Simulation summary

## Ru(EtCp)2 adsorbed on Ru(0001), with a quarter layer of O in hcp hollows (2×2), not dissociated, surface concentration 0.99E14 cm-2
r²SCAN+rVV10 results
shortest bond from adsorbate C to surface Ru: 2.34 Å
shortest bond from adsorbate H to surface Ru: 1.96 Å
largest change in d(C–H) from the free to the adsorbed molecule: 0.059 Å
largest change in d(Ru–C) from the free to the adsorbed molecule: 0.031 Å
largest adsorption-induced change in C-C bond length: 0.018 Å